| formula | system | method | remark | outward kinetic energy of escaped oxygen (estimated, 6.021 eV recoil) [eV] | outward kinetic energy of escaped oxygen (estimated, 8.148 eV recoil) [eV] |
|---|---|---|---|---|---|
| bare RuO2(110) surface | recoil ejection of O from the surface, outermost O atom with 2 O-Ru bonds to the surface, recoil along the outward surface normal, 1.18 nm² cell, 0 K | r2SCAN molecular dynamics | not checked against measurements; r2SCAN probably overstates the slab's magnetism | 0.23 | 2.39 |